Calculated properties

Task: estimate the r²SCAN result for CsSc4Zr8N15 (No. 12).
Answer: shear modulus 40 GPa and Young's modulus E 104 GPa